Simulation summary

According to DFT (PBEsol), YSc$_{4}$InN$_{6}$ (yttrium scandium indium nitride) (space group #8) (+3.6% shear deformation between [010] and [001]) (remark: doubtful) has an average electronic part of the relative permittivity of 10.43 and a long-wavelength refractive index n$_{∞}$ averaged over polarisation directions of 3.229.